compound & space group & system & functional & remark & quadrupole coupling eQVzz/h of ¹⁷O [MHz] & net spin on the atom (in its Voronoi cell) [electrons] \\
\hline
α-quartz silicon(IV) oxide & - & P-Ga pair (P$_\text{Si}$–Ga$_\text{Si}$), charge -1, spin 1/2, about C1 symmetry, nucleus: O with 1 P at 1.60 Å and 1 Si at 1.61 Å, 1.6 Å from the atom with the most spin & r²SCAN on HSE06 geometries & this charge is never the stable one & -7.39 & 0.025 \\
monoclinic hafnium(IV) oxide & P2$_1$/c, #14 & vacancy-Al pair (V$_\text{O}$–Al$_\text{Hf}$), charge +2, spin 1/2, on the O site with 3 Hf at a mean 2.08 Å, about C1 symmetry, nucleus: O with 1 Al at 1.86 Å and 1 Hf at 2.13 Å, with the most spin & r²SCAN on HSE06 geometries & - & -11.1 & 0.744 \\
InGaZnO4 & P2/m & Zn on Ga's site next to Zn on Ga's site, Ga and Zn ordered in rows, charge -1, spin 1/2, about Cs symmetry, nucleus: O with 1 Zn at 1.98 Å and 3 In at 2.17 Å, 2.87 Å from the atom with the most spin & r²SCAN on HSE06 geometries & - & -0.52 & 0.048 \\
hafnium zirconate (HfZrO$_4$) & Pc, #7 & O monovacancy (V$_\text{O}$), polar orthorhombic phase, Hf and Zr in alternate (001) planes, charge -1, spin 1/2, on the O site with 2 Hf and 2 Zr at a mean 2.19 Å, about C1 symmetry, nucleus: O with 2 Zr at 2.01 to 2.22 Å and 1 Hf at 2.08 Å, 2.22 Å from the atom with the most spin & r²SCAN on HSE06 geometries & - & 1.53 & 0.047 \\
zinc monoxide (ZnO) & - & vacancy-Ga pair (V$_\text{Zn}$–Ga$_\text{Zn}$), charge 0, spin 1/2, about C1 symmetry, nucleus: O with 4 Zn at 1.96 to 1.99 Å, 3.01 Å from the atom with the most spin, the lower in isotropic coupling's size of 2 such & r²SCAN on HSE06 geometries & - & -0.61 & 0.040 \\
alpha-Al2O3 & R-3c & C on Al's site next to N on O's site, charge +1, spin 1/2, about C1 symmetry, nucleus: O with 4 Al at 1.84 to 2.03 Å, 2.79 Å from the atom with the most spin & r²SCAN on HSE06 geometries & this charge is never the stable one & 2.53 & 0.023 \\
monoclinic zirconium(IV) oxide & - & Al at the Zr position (Al$_\text{Zr}$), charge +1, spin 1, about C1 symmetry, nucleus: O with 1 Al at 2.00 Å and 3 Zr at 2.13 to 2.36 Å, 2.89 Å from the atom with the most spin & r²SCAN on HSE06 geometries & a lower, rearranged state exists & -1.31 & 0.054 \\
sinoite (disilicon dinitride oxide) & - & N monovacancy (V$_\text{N}$), charge +2, spin 1/2, about C1 symmetry, nucleus: O with 2 Si at 1.59 to 1.65 Å, 1.59 Å from the atom with the most spin & r²SCAN on HSE06 geometries & this charge is never the stable one & -5.35 & 0.046 \\